{"compound": "beta-Li3CrF6", "method": "r²SCAN+U", "mean atoms-in-molecules (AIM) charge on Li [e]": 0.92, "mean atoms-in-molecules (AIM) charge on Cr [e]": 2.06, "mean atoms-in-molecules (AIM) charge on F [e]": -0.80}
{"compound": "TlOsBr6 (thallium osmium bromide)", "space_group": "C2/c, #15", "method": "r²SCAN+rVV10", "elastic modulus c11 [GPa]": 22.2, "elastic modulus c12 [GPa]": 13.0, "elastic modulus c13 [GPa]": 8.9, "elastic modulus c22 [GPa]": 15.4, "elastic modulus c23 [GPa]": 11.3, "elastic modulus c33 [GPa]": 27.7}